Simulation summary

With HSE12s, we obtain for C6H2Br2N2O [P212121] (3 GPa) an electron effective mass m* of 2.72 m0.